DFT results

HSE06 predicts that In2PAs (P-6m2) (remark: doubtful: it includes the strain energy of another functional's geometry) has a ΔE relative to the P-3m1 ordered structure (12% unlike pairs) of 2.592 meV atom⁻¹.
vdW-DF-cx predicts that CNbTi (P3m1) (ordered P3m1 structure with 25% unlike-atom pairs) (remark: doubtful: it includes the strain energy of another functional's geometry) has a ΔE relative to the P-3m1 ordered structure (12% unlike pairs) of 7.106 meV atom⁻¹.